hexagonal ordered Ta0.5Nb0.5N (space group No. 187) by DFT (PBE) => DOS within ~0.2 eV of EF 0.194 states/eV per atom, average electron speed at the Fermi level 4.285 10⁵ m/s
orthorhombic lead scandium tantalum oxide (space group No. 25) by rev-vdW-DF2 (remark: doubtful) => hole effective mass (harmonic mean over directions) 0.551 m_e